Computed values

[HSE06 + spin-orbit coupling] Na2AgSb [#63], n-type conduction: Seebeck coefficient at 600 K (doping 1e+18 per cm³) = -562 μV/K, Seebeck coefficient at 600 K (doping 1e+19 per cm³) = -366 μV/K, Seebeck coefficient at 600 K (doping 1e+20 per cm³) = -180 μV/K, Seebeck coefficient at 600 K (doping 1e+21 per cm³) = -56 μV/K
[r2SCAN + spin-orbit coupling] SrSnSeS [#25], n-type conduction (remark: The undoped crystal's own electrons and holes change the coefficient by 10 μV/K or more up to 10¹⁸ per cm³ at 600 K and up to 10¹⁹ at 900 K, and the second set's often at heavier doping and lower temperature too. Those values, of which some even have their sign reversed, hang on the gap, and on giving electrons and holes the same relaxation time. r2SCAN usually makes a gap too narrow. HSE06 gives these bands a gap of 0.47 eV): Seebeck coefficient at 600 K (doping 1e+18 per cm³) = -218 μV/K, Seebeck coefficient at 600 K (doping 1e+19 per cm³) = -226 μV/K, Seebeck coefficient at 600 K (doping 1e+20 per cm³) = -97 μV/K
[HSE06 + spin-orbit coupling] La2AlN3 [#15], valence-band holes: Seebeck coefficient at 600 K (doping 1e+18 per cm³) = 714 μV/K, Seebeck coefficient at 600 K (doping 1e+19 per cm³) = 516 μV/K, Seebeck coefficient at 600 K (doping 1e+20 per cm³) = 320 μV/K, Seebeck coefficient at 600 K (doping 1e+21 per cm³) = 143 μV/K
[r2SCAN + spin-orbit coupling] Ag2AsPSe4 [#1], n-type conduction: Seebeck coefficient at 600 K (doping 1e+18 per cm³) = -653 μV/K, Seebeck coefficient at 600 K (doping 1e+19 per cm³) = -456 μV/K, Seebeck coefficient at 600 K (doping 1e+20 per cm³) = -272 μV/K, Seebeck coefficient at 600 K (doping 1e+21 per cm³) = -116 μV/K
[HSE06 + spin-orbit coupling] C8H8CaO8 [#2], n-type conduction: Seebeck coefficient at 600 K (doping 1e+18 per cm³) = -667 μV/K, Seebeck coefficient at 600 K (doping 1e+19 per cm³) = -469 μV/K, Seebeck coefficient at 600 K (doping 1e+20 per cm³) = -275 μV/K, Seebeck coefficient at 600 K (doping 1e+21 per cm³) = -108 μV/K
[r2SCAN + spin-orbit coupling] TmMgSn [I4/mmm], holes (remark: The undoped crystal's own electrons and holes change the coefficient by 10 μV/K or more up to 10²⁰ per cm³ at 300 K, up to 10²¹ at 600 K and up to 10²¹ at 900 K, and the second set's often at heavier doping and lower temperature too. Those values hang on the overlap, and on giving electrons and holes the same relaxation time. r2SCAN can close a real gap. In the DFT code and without spin-orbit coupling, HSE06 gives these bands no gap): Seebeck coefficient at 600 K (doping 1e+18 per cm³) = 4 μV/K, Seebeck coefficient at 600 K (doping 1e+19 per cm³) = 4 μV/K, Seebeck coefficient at 600 K (doping 1e+20 per cm³) = 4 μV/K, Seebeck coefficient at 600 K (doping 1e+21 per cm³) = 6 μV/K
[r2SCAN + spin-orbit coupling] SnO(SO4) [#15], n-type conduction: Seebeck coefficient at 600 K (doping 1e+18 per cm³) = -523 μV/K, Seebeck coefficient at 600 K (doping 1e+19 per cm³) = -327 μV/K, Seebeck coefficient at 600 K (doping 1e+20 per cm³) = -147 μV/K, Seebeck coefficient at 600 K (doping 1e+21 per cm³) = -43 μV/K
[r2SCAN + spin-orbit coupling] BaIrP [#198], n-type conduction (remark: The undoped crystal's own electrons and holes change the coefficient by 10 μV/K or more up to 10²¹ per cm³ at 300 K, up to 10²¹ at 600 K and up to 10²¹ at 900 K, and the second set's often at heavier doping and lower temperature too. Those values, of which some even have their sign reversed, hang on the overlap, and on giving electrons and holes the same relaxation time. r2SCAN can close a real gap. HSE06 gives these bands no gap): Seebeck coefficient at 600 K (doping 1e+18 per cm³) = 1 μV/K, Seebeck coefficient at 600 K (doping 1e+19 per cm³) = 1 μV/K, Seebeck coefficient at 600 K (doping 1e+20 per cm³) = 0 μV/K, Seebeck coefficient at 600 K (doping 1e+21 per cm³) = -2 μV/K
[r2SCAN + spin-orbit coupling] SrPt4P6 [#15], n-type conduction (remark: The undoped crystal's own electrons and holes change the coefficient by 10 μV/K or more up to 10¹⁸ per cm³ at 600 K and up to 10¹⁹ at 900 K, and the second set's often at heavier doping and lower temperature too. Those values hang on the gap, and on giving electrons and holes the same relaxation time. r2SCAN usually makes a gap too narrow. HSE06 gives these bands a gap of 0.84 eV): Seebeck coefficient at 600 K (doping 1e+18 per cm³) = -460 μV/K, Seebeck coefficient at 600 K (doping 1e+19 per cm³) = -325 μV/K, Seebeck coefficient at 600 K (doping 1e+20 per cm³) = -151 μV/K, Seebeck coefficient at 600 K (doping 1e+21 per cm³) = -53 μV/K
[r2SCAN + spin-orbit coupling] rhodium triarsenide [#204], n-type conduction (remark: The undoped crystal's own electrons and holes change the coefficient by 10 μV/K or more up to 10²⁰ per cm³ at 300 K, up to 10²⁰ at 600 K and up to 10²⁰ at 900 K, and the second set's often at heavier doping and lower temperature too. Those values, of which some even have their sign reversed, hang on the gap, and on giving electrons and holes the same relaxation time. r2SCAN can close a real gap. HSE06 gives these bands a gap of 0.04 eV): Seebeck coefficient at 600 K (doping 1e+18 per cm³) = 28 μV/K, Seebeck coefficient at 600 K (doping 1e+19 per cm³) = -2 μV/K, Seebeck coefficient at 600 K (doping 1e+20 per cm³) = -190 μV/K, Seebeck coefficient at 600 K (doping 1e+21 per cm³) = -126 μV/K
[r2SCAN + spin-orbit coupling] CuBSeS [#24], n-type conduction: Seebeck coefficient at 600 K (doping 1e+18 per cm³) = -574 μV/K, Seebeck coefficient at 600 K (doping 1e+19 per cm³) = -376 μV/K, Seebeck coefficient at 600 K (doping 1e+20 per cm³) = -189 μV/K, Seebeck coefficient at 600 K (doping 1e+21 per cm³) = -61 μV/K
[r2SCAN + spin-orbit coupling] BaCaGa4O8 [Imm2], electrons: Seebeck coefficient at 600 K (doping 1e+18 per cm³) = -457 μV/K, Seebeck coefficient at 600 K (doping 1e+19 per cm³) = -263 μV/K, Seebeck coefficient at 600 K (doping 1e+20 per cm³) = -100 μV/K